DFT results

| Formula | Space group | Method | Remark | Result |
|---|---|---|---|---|
| tetragonal Fe1 Ga1 Pt2 | P4/mmm, No. 123 | PBEsol | - | Young's modulus (Hill average) 199.0 GPa; elastic constant C11 288.1 GPa; elastic constant C12 185.0 GPa; elastic constant C13 179.5 GPa; elastic constant C33 301.4 GPa; elastic constant C44 72.41 GPa |
| CdGaAlSe3Te | P1 | HSE06 | doubtful: the result may have an error that comes from the set-up or the analysis | Young's modulus (Hill average) 50.78 GPa |
| rhombohedral LAO | - | PBEsol | doubtful: the cell is unstable against strain in DFT | Young's modulus (Hill average) 216.0 GPa; Poisson's ratio (Hill average) 0.319; longitudinal speed of sound in a polycrystal 6.839 km/s; transverse speed of sound in a polycrystal 3.527 km/s; elastic Debye temperature 532.1 K |
| trigonal ordered Ta0.5Nb0.5Co2 | P-3m1, No. 164 | PBEsol | doubtful: the cells may be in different spin or electronic states, so their differences needn't come from the stated change | Young's modulus (Hill average) 280.1 GPa |
| trigonal Nb1 S2 Se2 V1 | P-3m1, No. 164 | rVV10 | - | Young's modulus (Hill average) 66.08 GPa; elastic constant C11 122.7 GPa; elastic constant C12 22.97 GPa; elastic constant C13 17.16 GPa; elastic constant C33 51.24 GPa; elastic constant C44 14.14 GPa |
| trigonal Ga2 Mg2 Se3 Te2 | P-3m1, No. 164 | r2SCAN+D3(BJ) | - | Young's modulus (Hill average) 35.53 GPa; elastic constant C11 74.16 GPa; elastic constant C12 47.25 GPa; elastic constant C13 15.85 GPa; elastic constant C44 9.81 GPa |